{"compound": "monoclinic SnGeSi2O8", "space_group": "C2, no. 5", "method": "TPSS", "remark": "doubtful: it includes the strain energy of another functional's geometry", "mixing enthalpy with respect to C2221 GeSiO4 and C2221 SnSiO4 [meV/atom]": 1.225}